Simulation summary

According to LAK on r2SCAN geometries, a Ga atom (bonded to 4 O; 2.97 Å from the defect) at an O vacancy (charge +2; the missing O was bonded to 2 In and 1 Ga; nearest metals Ga at 2.4 Å, In at 2.5 Å, In at 2.5 Å, Ga at 3.0 Å and Zn at 3.1 Å) in glassy InGaZnO4 (remark: such values missed their lab check; a learned potential made the glass) has a ⁷¹Ga quadrupole coupling C_Q (eQV_zz/h) of 23.2 MHz.